compound	case	functional	remark	result
pair of neutral In and Sn atoms in vacuum	lowest-energy electronic solution found, vs. two non-interacting atoms	scalar-relativistic PBE0	not checked against measurements	two-body interaction energy at 1.4 Å separation 48.73 eV; two-body interaction energy at 1.5 Å separation 31.75 eV; two-body interaction energy at 1.6 Å separation 20.68 eV; two-body interaction energy at 1.8 Å separation 8.433 eV; two-body interaction energy at 2 Å separation 2.874 eV; two-body interaction energy at 2.2 Å separation 0.157 eV
pair of neutral K and Pd atoms in vacuum	lowest-energy electronic solution found, vs. two non-interacting atoms	scalar-relativistic ωB97M-V	not checked against measurements	two-body interaction energy at 2 Å separation 0.526 eV; two-body interaction energy at 2.2 Å separation -0.310 eV
pair of neutral C and W atoms in vacuum	lowest-energy electronic solution found, vs. two non-interacting atoms	scalar-relativistic MP2	not checked against measurements	two-body interaction energy at 0.2 Å separation 7054.5 eV; two-body interaction energy at 0.25 Å separation 4295.4 eV; two-body interaction energy at 0.3 Å separation 2799.7 eV; two-body interaction energy at 0.35 Å separation 1888.7 eV; two-body interaction energy at 0.4 Å separation 1304.9 eV; two-body interaction energy at 0.45 Å separation 925.0 eV
an isolated pair of neutral Mg and Ca atoms	lowest electronic state found, relative to the separate atoms	scalar-relativistic Hartree-Fock	not checked against measurements	two-body interaction energy at 0.9 Å separation 107.1 eV; two-body interaction energy at 1 Å separation 76.73 eV; two-body interaction energy at 1.1 Å separation 54.48 eV; two-body interaction energy at 1.2 Å separation 38.48 eV; two-body interaction energy at 1.3 Å separation 27.42 eV; two-body interaction energy at 1.4 Å separation 19.97 eV
pair of neutral Ge and Ba atoms in vacuum	lowest-energy electronic solution found, vs. two non-interacting atoms	scalar-relativistic r2SCAN	not checked against measurements	two-body interaction energy at 0.7 Å separation 845.9 eV; two-body interaction energy at 0.8 Å separation 510.9 eV; two-body interaction energy at 0.9 Å separation 315.5 eV; two-body interaction energy at 1 Å separation 203.0 eV; two-body interaction energy at 1.1 Å separation 135.2 eV; two-body interaction energy at 1.2 Å separation 91.49 eV
pair of neutral Al and Rb atoms in vacuum	lowest-energy electronic solution found, vs. two non-interacting atoms	scalar-relativistic CCSD(T)	not checked against measurements	two-body interaction energy at 0.25 Å separation 5683.3 eV; two-body interaction energy at 0.3 Å separation 3702.3 eV; two-body interaction energy at 0.35 Å separation 2528.2 eV; two-body interaction energy at 0.4 Å separation 1805.0 eV; two-body interaction energy at 0.45 Å separation 1336.8 eV; two-body interaction energy at 0.5 Å separation 1009.5 eV
pair of neutral He and Cd atoms in vacuum	lowest-energy electronic solution found, vs. two non-interacting atoms	scalar-relativistic CCSD(T)	not checked against measurements	two-body interaction energy at 0.3 Å separation 847.9 eV; two-body interaction energy at 0.35 Å separation 585.2 eV; two-body interaction energy at 0.4 Å separation 412.2 eV; two-body interaction energy at 0.45 Å separation 296.9 eV; two-body interaction energy at 0.5 Å separation 218.9 eV; two-body interaction energy at 0.6 Å separation 126.9 eV
pair of neutral Sn and Xe atoms in vacuum	lowest-energy electronic solution found, vs. two non-interacting atoms	scalar-relativistic Hartree-Fock	not checked against measurements	two-body interaction energy at 2.4 Å separation 2.694 eV; two-body interaction energy at 2.6 Å separation 1.430 eV; two-body interaction energy at 2.8 Å separation 0.761 eV; two-body interaction energy at 3 Å separation 0.405 eV; two-body interaction energy at 3.25 Å separation 0.182 eV
an isolated pair of neutral He and Mo atoms	lowest electronic state found, relative to the separate atoms	scalar-relativistic CCSD(T)	not checked against measurements	two-body interaction energy at 2.2 Å separation 0.401 eV; two-body interaction energy at 2.4 Å separation 0.257 eV; two-body interaction energy at 2.6 Å separation 0.164 eV; two-body interaction energy at 2.8 Å separation 0.103 eV; two-body interaction energy at 3 Å separation 0.063 eV
pair of neutral Cl and W atoms in vacuum	lowest-energy electronic solution found, vs. two non-interacting atoms	scalar-relativistic CCSD(T)	not checked against measurements; lacks spin-orbit coupling, which matters here	two-body interaction energy at 1 Å separation 131.6 eV; two-body interaction energy at 1.1 Å separation 84.22 eV; two-body interaction energy at 1.2 Å separation 53.44 eV; two-body interaction energy at 1.3 Å separation 33.41 eV; two-body interaction energy at 1.4 Å separation 20.35 eV; two-body interaction energy at 1.5 Å separation 11.55 eV
pair of neutral K and Bi atoms in vacuum	lowest-energy electronic solution found, vs. two non-interacting atoms	scalar-relativistic r2SCAN	not checked against measurements; lacks spin-orbit coupling, which matters here	two-body interaction energy at 1.1 Å separation 136.7 eV; two-body interaction energy at 1.2 Å separation 94.32 eV; two-body interaction energy at 1.3 Å separation 65.40 eV; two-body interaction energy at 1.4 Å separation 45.43 eV; two-body interaction energy at 1.5 Å separation 31.60 eV; two-body interaction energy at 1.6 Å separation 22.04 eV
pair of neutral B and Kr atoms in vacuum	lowest-energy electronic solution found, vs. two non-interacting atoms	scalar-relativistic LDA	not checked against measurements	two-body interaction energy at 0.9 Å separation 66.35 eV; two-body interaction energy at 1 Å separation 42.78 eV; two-body interaction energy at 1.1 Å separation 27.44 eV; two-body interaction energy at 1.2 Å separation 17.60 eV; two-body interaction energy at 1.3 Å separation 11.34 eV; two-body interaction energy at 1.4 Å separation 7.371 eV